Task: estimate the HSE06@PBE result for a (100)-oriented surface of indium aluminum phosphide InAl<sub>2</sub>P<sub>3</sub> in Cmc2<sub>1</sub> (6.0-Å-thick slab).
Answer: EA 4.2 eV

Q: What does DFT (LDA) give for HfAl in P-6m2?
A: The theoretical band-gap energy is 0.0 eV.

Q: What does DFT-PBE give for ordered Na<sub>0.125</sub>Li<sub>0.875</sub>F in Fm-3m (remark: doubtful: it includes the strain energy of another functional's geometry)?
A: The enthalpy of mixing ΔH<sub>mix</sub> from the Fm-3m end members LiF and NaF is 31.49 meV per atom.

Task: estimate the DFT-PBE result for the (11-20) surface of TlInP2 in R3m (4.3 Å film).
Answer: E<sub>vac</sub> − E<sub>VBM</sub> 5.3 eV

Task: estimate the DFT-r2SCAN result for AlBP2 in C2/m.
Answer: average DOS within approximately ±0.4 eV of the Fermi level 0.061 states/eV per atom

Task: estimate the optB88-vdW result for neutral interstitial Ta in ordered Ta<sub>0.25</sub>Nb<sub>0.75</sub>Se<sub>2</sub> in P3m1 (36-atom host supercell, chemical potentials taken from the elemental phases) (remark: doubtful: it includes the strain energy of another functional's geometry).
Answer: defect formation enthalpy ΔH<sub>f</sub> -0.3 eV

Q: What does RPBE give for a (001)-oriented MnP-type nickel monosilicide surface (11.0-Å-thick slab)?
A: The E<sub>vac</sub> − E<sub>F</sub> is 4.3 eV.
Experimentally, NiSi (Pnma) has a work function of 4.82 eV.

Q: What does optB88-vdW give for a (010)-oriented orthorhombic platinum silicide surface (9.0-Å-thick slab)?
A: The E<sub>vac</sub> − E<sub>F</sub> is 5.2 eV.
When PtSi (Pnma) is measured, the work function is 5.4 eV (approximate mid-value of reported values).

Q: What does DFT-r2SCAN give for a (11-20)-oriented surface of sodium yttrium sulfide (NaYS<sub>2</sub>) in R-3m (6.0-Å-thick slab)?
A: The EA is 2.7 eV.

Q: What does DFT-PBEsol give for Te substituting for I in Ta2Se8I in I422 (1 in 4)?
A: The lattice parameter a is 9.338 angstrom, the lattice parameter c is 12.75 angstrom, the doped-site bond distance d<sub>avg</sub>, averaged over the 4 nearest neighbours is 2.993 angstrom and the ΔV<sub>atom</sub>/V<sub>atom</sub> is -1.708 %.

Task: estimate the PET-MAD-S 1.6 (machine-learned potential) result for ordered In<sub>0.2</sub>Ga<sub>0.6</sub>Al<sub>0.2</sub>As in Imm2.
Answer: frequency of the lowest Γ-point optical mode (negative values denote imaginary frequencies) 51.69 cm^-1

Q: What does SevenNet-0 (machine-learned potential) give for a F atom occupying an O lattice site (site 3 of 10) in YScSiO<sub>5</sub> in C2 (1 of 20 replaced)?
A: The substitutional energy is 1.1 eV.

Task: estimate the DFT (LDA) result for an Ag atom occupying a Hg lattice site in ordered Cd<sub>0.5</sub>Hg<sub>0.25</sub>Zn<sub>0.25</sub>Se in P1 (1 of 4 replaced) (remark: doubtful: it includes the strain energy of another functional's geometry).
Answer: substitutional energy 1.0 eV

Q: What does HSE06@PBE give for a (001)-oriented surface of lanthanum niobate (LaNbO<sub>4</sub>) in I4<sub>1</sub>/a (5.7-Å-thick slab)?
A: The EA is 1.7 eV.

Q: What does DFT-PBE give for copper (Cu) (remark: doubtful)?
A: The calculated density is 8.799 g/cm³.
Experiment gives it a density of 8.9 g/cm³ (fcc, 298 K).

Task: estimate the PBE+D4 result for a (11-20)-oriented ordered KCd<sub>0.5</sub>Zn<sub>0.5</sub>Bi surface in P-6m2 (9.6-Å-thick slab).
Answer: E<sub>vac</sub> − E<sub>VBM</sub> 3.8 eV